DFT results

Q: What does MACE-MPA-0 (machine-learned potential) give for a Zr5Fe4Co(110) slab (space group P4/mmm) (8.8 Å film)?
A: The surface energy is 1.77 J/m2.

Task: estimate the HSEsol result for ordered Mg0.2Cd0.4Hg0.4S (space group Imm2).
Answer: calculated band gap 1.42 eV

Task: estimate the r2SCAN+SOC result for Ti6VMoC6N2 (space group Pm) (remark: doubtful: it includes the strain energy of another functional's geometry).
Answer: formation energy -1.12 eV/atom

Task: estimate the HSE06 hybrid DFT result for MgCd3Se3Te (space group P3m1).
Answer: calculated band gap 1.17 eV

Task: estimate the vdW-DF3-opt1 result for HfIrIn (space group P-62m).
Answer: density of states within about 0.2 eV of the Fermi level 0.426 states/eV per atom

Task: estimate the TM result for an arsenic atom occupying a phosphorus lattice site (As_P) in Sr4PSe2 (space group Cmcm) (1 in 6) (remark: doubtful: it includes the strain energy of another functional's geometry).
Answer: substitution energy -0.25 eV

Task: estimate the OFR2 result for a silver atom occupying a nickel lattice site (Ag_Ni) in Ni4CuIn (space group F-43m) (1 in 16) (remark: not the ground state; doubtful: it includes the strain energy of another functional's geometry).
Answer: substitution energy 1.06 eV

Task: estimate the DFT (PBEsol) result for the (010) surface of Cs2Cd2OSe2 (space group C2/m) (4.3 Å film).
Answer: surface energy 0.31 J/m2

Q: What does r2SCAN+rVV10 give for Nb5O2 (space group I4/mmm)?
A: The density of states within about 0.4 eV of the Fermi level is 0.561 states/eV per atom.

Task: estimate the r2SCAN+SOC result for a chlorine atom occupying a sulfur lattice site (Cl_S) in ordered Cd0.25Zn0.75S0.5Te0.5 (space group P-4m2) (1 in 8).
Answer: substitution energy 1.35 eV

Task: estimate the HSE06 hybrid DFT result for a Fe2Co2Al7(010) slab (space group C2/m) (11.1 Å film).
Answer: density of states within about 0.2 eV of the Fermi level 0.169 states/eV per atom, spin polarisation near the Fermi level 23.86 % and largest spin moment on one atom 2.558 μB

Q: What does HISS+SOC give for the (010) surface of TaMo (space group C2/m) (6.8 Å film)?
A: The calculated band gap is 0.00 eV.

Q: What does HSE06 hybrid DFT give for a CoNi2B(110) slab (space group Cmcm) (10.3 Å film) (remark: doubtful)?
A: The work function is 4.55 eV.

Task: estimate the DFT (PBEsol) result for WAl3 (space group Pmm2).
Answer: density of states within about 0.4 eV of the Fermi level 0.344 states/eV per atom

Task: estimate the DFT (PBEsol) result for a rutile vanadium dioxide(100) slab (space group P42/mnm) (11.3 Å film).
Answer: magnetic moment 0.33 μB/atom

Task: estimate the HSE03 result for a RbBa2TaO5(100) slab (space group Immm) (8.1 Å film).
Answer: ionization potential 4.12 eV

Task: estimate the HSE06 hybrid DFT result for a TaNbMoMn(110) slab (space group P4mm) (11.0 Å film).
Answer: calculated band gap 0.00 eV

Task: estimate the r2SCAN meta-GGA result for a ZrTa8Nb2(001) slab (space group C2/m) (7.1 Å film).
Answer: calculated band gap 0.00 eV

Q: What does r2SCAN+SOC give for a Ta2VMo3(110) slab (space group P4/mmm) (8.9 Å film) (remark: doubtful: it includes the strain energy of another functional's geometry)?
A: The surface energy is 2.81 J/m2.

Q: What does DFT (PBEsol) give for a fluorine atom occupying an oxygen lattice site (F_O) (6-fold site) in Ba2EuTaO6 (space group I4/m) (1 in 18) (remark: doubtful: the run may have ended in a false, metastable or unconverged electronic or spin state)?
A: The density of states within about 0.4 eV of the Fermi level is 0.760 states/eV per atom and the largest spin moment on one atom is 6.194 μB.

Q: What does DFT (PBEsol) give for a chlorine atom occupying an oxygen lattice site (Cl_O) (next to 1 Ni and 3 Sc) in CaSc4NiO8 (space group R3m) (1 in 16)?
A: The calculated gap between filled and empty levels is 0.000 eV.

Task: estimate the rev-vdW-DF2 result for a VRh(101) slab (space group P4/mmm) (10.8 Å film) (remark: doubtful: the cells may differ in a second way, such as a distortion that only some of them made, so their differences needn't come from the stated change).
Answer: density of states within about 0.2 eV of the Fermi level 0.919 states/eV per atom

Task: estimate the PET-OMat-S+D3(BJ) (machine-learned potential) result for ScSb3Se4Te2 (space group Pm).
Answer: formation energy -0.58 eV/atom

Q: What does r2SCAN+D3(BJ) give for a boron atom occupying a carbon lattice site (B_C) (site 3 of 3) in Hf4NbC5 (space group R-3m) (1 in 20) (remark: doubtful: it includes the strain energy of another functional's geometry)?
A: The substitution energy is 0.58 eV.